Calculated properties

A surface W atom (bonded to 10 W, and to Hf of the adsorbate; 0.1 Å below the adsorbate-free surface's top heavy atom) beside intact adsorbed Hf(OMe)4 on bare W(110) (coverage 0.88 per nm²) was studied in RPBE ΔSCF on r2SCAN+rVV10 geometries (remark: its lab check passed, but had no case like this), where its core-level W 4f7/2 binding energy (from the Fermi level, calibrated to one measured line) equals 30.79 eV and its core-level W 4f7/2 binding-energy shift (relative to the substrate's own line) equals -0.60 eV.